DFT results

Formula	Symmetry	Functional	Result
Co3Cr2Rh2V	C2/m, No. 12	PBEsol	mean distance from Rh to its 12 nearest neighbours 2.535 Å; mean distance from Co to its 12 nearest neighbours 2.535 Å
Co2NiRhRu2	Pmm2, No. 25	PBEsol	mean distance from Rh to its 12 nearest neighbours 2.604 Å
CoRh5W6	P1, No. 1	r2SCAN	mean distance from Rh to its 12 nearest neighbours 2.733 Å
CoRhW2	P1, No. 1	r2SCAN	mean distance from Rh to its 12 nearest neighbours 2.702 Å
CoPt2Rh5V4	C2/m, No. 12	r2SCAN	mean distance from Rh to its 12 nearest neighbours 2.674 Å; mean distance from Co to its 12 nearest neighbours 2.647 Å
Co3Ni6Pt2Rh5	Fmm2, No. 42	r2SCAN	mean distance from Rh to its 12 nearest neighbours 2.611 Å
Mo2CoRh5	Amm2	PBEsol	mean distance from Rh to its 12 nearest neighbours 2.669 Å
IrRh2Co4	Imm2	PBEsol	mean distance from Rh to its 12 nearest neighbours 2.586 Å